Computed values

Compound	Symmetry	Functional	Atomic volume [A^3/atom]
LaSbS	P4/nmm	r²SCAN+rVV10	26.3
C8H10N4O4S	P-1	r²SCAN+rVV10	9.4
V$_{2}$Mo$_{2}$Al	C2/m, #12	DFT-r2SCAN	14.6
Sn$_{5}$Se$_{4}$S	I4/mmm, #139	r²SCAN+rVV10	26.3
AcMnPtO$_{6}$	P312, #149	DFT-r2SCAN	13.5
RhZnGa$_{4}$	I4/mcm, #140	DFT-r2SCAN	16.2
Sr$_{2}$Y$_{2}$Sn$_{2}$O	I4/mmm, #139	DFT-r2SCAN	28.2
Ni$_{9}$ZnAs$_{2}$	I4/mmm, #139	DFT-r2SCAN	11.2
Cs$_{2}$HgS$_{2}$	Pbam, #55	r²SCAN+rVV10	36.3
RhPt$_{6}$Ge	Fmmm, #69	DFT-r2SCAN	15.1
Co2MnO6	Cmce	r²SCAN+U+rVV10	10.2
Y$_{3}$AuAl$_{3}$Ge$_{2}$	P-62m, #189	DFT-r2SCAN	20.3